HSE06 on r2SCAN geometries run on InGaZnO4 in the amorphous phase, O atom (bonded to 1 In, 2 Ga and 1 Zn at 1.89 to 2.18 Å), defect-free, melt-quenched sample 6 (remark: such values missed their lab check; a learned potential made the glass) finished: oxygen-17 quadrupolar coupling C_Q = 2.33 MHz